a-SiO2 with a surface OH coverage of 4.1 per nm², reaction O-[C3H9Si]* + MoO2Cl2 → O-MoOCl2(O[C3H9Si])* at a full inhibitor layer of (diethylamino)trimethylsilane (bound by SiMe3(NEt2) + H* → SiC3H9* + C4H11N; 2.8 per nm²), supercell area of 1.45 nm² by rev-vdW-DF2//r²SCAN+rVV10 (remark: not checked against measurements; one patch of a glass that a learned potential made; the slab has a lower form) → apparent activation energy relative to the separated reactants 1.05 eV, barrier height measured from the adsorbed state 1.43 eV, energy change of reaction from isolated reactants to adsorbed products -0.09 eV